formula; symmetry; case; method; remark; result
Sr2Y2O5; P4/mmm; -; PBEsol; -; extinction coefficient κ (λ = 193 nm) 1.171
MgPb3S3Se; R3m; -; PBEsol; -; extinction coefficient κ (λ = 193 nm) 1.680
SrTaNO2; Pmc21; +2% strain applied along the [010] axis; PBEsol; doubtful: two programs disagree under PBEsol; extinction coefficient κ (λ = 193 nm) 1.171
YSiO; R-3m; -; PBEsol; -; extinction coefficient κ (λ = 193 nm) 1.972
AuRhO2; R-3m; +5.4% [1-100]/[0001] shear strain; r2SCAN; doubtful: two programs disagree under PBEsol; extinction coefficient κ (λ = 193 nm) 1.235
RbAs4N3O6; P6/mmm; -; rev-vdW-DF2; -; extinction coefficient κ (λ = 193 nm) 1.502
LiAgC2N2; R-3m; -; PBEsol; -; extinction coefficient κ (λ = 193 nm) 0.533
Mg4HgSe5; R-3m; -; PBEsol; -; extinction coefficient κ (λ = 193 nm) 2.180
Sc6TeO12; R-3; -; HSE06; doubtful: two programs disagree under PBEsol; extinction coefficient κ (λ = 193 nm) 0.117
ScB3N4; P-43m; ordered variant in P-42m; B3PW91; doubtful: a label or description may not fit the structure that was computed; extinction coefficient κ (λ = 193 nm) 0.513
SrHfSe3 (strontium hafnium selenide); Amm2; -; PBEsol; -; extinction coefficient κ (λ = 193 nm) 2.134
Au; Fm-3m; +1.5% biaxial strain in the (111) plane; PBEsol; -; extinction coefficient κ (λ = 193 nm) 1.467
Rb2InBiBr6; Fm-3m; -; PBEsol; -; extinction coefficient κ (λ = 193 nm) 0.521
BaSrAgP; F-43m; -; PBEsol; -; "extinction coefficient κ (λ = 193 nm) 1.781; refractive index difference ne − no 0.000"
CaMoO4 (calcium molybdate); P4/nbm; -; r2SCAN; doubtful: two programs disagree under PBEsol; extinction coefficient κ (λ = 193 nm) 0.663
BiAlBr6; R-3; -; PBEsol; doubtful: two programs disagree under PBEsol; extinction coefficient κ (λ = 193 nm) 0.429
CdTiCl6; R-3; -; PBEsol; -; extinction coefficient κ (λ = 193 nm) 0.805
scheelite-type lutetium orthovanadate; -; +3% strain applied along the [110] axis; PBEsol; doubtful: two programs disagree under PBEsol; extinction coefficient κ (λ = 193 nm) 1.065
FrLiHgSe2; I-4m2; -; PBEsol; -; extinction coefficient κ (λ = 193 nm) 2.038
CuBiO2; P63/mmc; -; PBEsol; -; extinction coefficient κ (λ = 193 nm) 1.602
Pd2PtZn2O8; C2/m; -; r2SCAN; doubtful: two programs disagree under PBEsol; extinction coefficient κ (λ = 193 nm) 1.606
LiO2I; C2/c; -; PBEsol; -; extinction coefficient κ (λ = 193 nm) 1.173
Ta2O5 (tantala); C2/m; -; HSE06; doubtful: two programs disagree under PBEsol; extinction coefficient κ (λ = 193 nm) 0.580
AuNCO; Pm; -; rev-vdW-DF2; -; extinction coefficient κ (λ = 193 nm) 1.596